Ag₃HfF₇ [Cm] was studied in SevenNet-l3i5 (machine-learned potential), where its volume per atom equals 16.0 Å^3/atom.
Within r2SCAN-L, Zr₃PtNiAgAl₃ [P6̄2m] (remark: doubtful: it includes the strain energy of another functional's geometry) is found to have an energy relative to the P6̄ ordering of -0.564 meV/atom.
NbRu₄Al₃ [Cmmm] ((100) plane strained biaxially by +1.6%) was studied in rMS-RPBEl, where its DOS within ~0.2 eV of EF equals 0.459 states/eV per atom.
Ta3W6Mo2 [C2/m] was studied in DFT (r2SCAN), where its mean distance d_avg of the 8 nearest atoms from the Ta site equals 2.773 Å.
Within DFT (r2SCAN), Pt₅NiSi₆ [C2/m] is found to have a DOS within ~0.4 eV of EF of 0.331 states/eV per atom.
Within DFT-PBEsol, SrPt₂Zn₃ [P6/mmm] is found to have a ΔEf of -0.58 eV/atom.
C₂Si₃ [Imma] was studied in AM05 (remark: doubtful), where its DOS within ~0.2 eV of EF equals 0.165 states/eV per atom.
Within DFT (LDA), CO [F-43m] is found to have a volume per atom of 9.7 Å^3/atom.
Within SCAN+rVV10, cubic sodium tantalate (remark: doubtful) is found to have a hole effective mass mh* harmonically averaged over directions of 1.579 m₀.
Within PBEsol+SOC, LiLuNiSn [F4̄3m] is found to have a hole effective mass mh* harmonically averaged over directions of 0.290 m₀.
Within hybrid DFT (HSE06), BaMg₂P₂O₈ [P3̄] ((0001) plane strained biaxially by -3%) is found to have an effective mass of electrons of 0.51 m₀.
Within TM, SmIr₃B [Pm3̄m] ((001) plane strained biaxially by +0.75%) is found to have a DOS within ~0.2 eV of EF of 1.686 states/eV per atom, a spin polarization near the Fermi level of 68.70 % and a maximum local spin moment of 5.084 μB.